When the dissociation of Ru(PF$_3$)$_5$* into Ru(PF$_3$)$_4$* and PF$_3$* on the Ru(0001) surface precovered with PF$_3$ at 1.9 nm⁻² (1.59 nm² surface supercell) is calculated with optB88-vdW//rev-vdW-DF2 (remark: the same calculation in rev-vdW-DF2 missed its lab check on clean surfaces' barriers; the saddle is mainly another motion than the bond's breaking; the clean surface's value is doubtful; further bonds break past the saddle), the ΔE$_{TS}$ relative to the clean surface (gas-phase reference for both) is -0.33 eV.
We ran r²SCAN+rVV10 on originally adsorbate-free Si(111) in the (2×2) adatom/rest-atom reconstruction, with 7.8 F nm⁻² added by adsorption (surface unit cell of 1.53 nm²) (remark: a rebuilt layer, which a real surface needn't reach; this method missed its lab check on level shifts) and found that its VBM of the upper half of the slab vs. vacuum is -6.29 eV and its CBM of the slab's upper half vs. vacuum is -5.15 eV.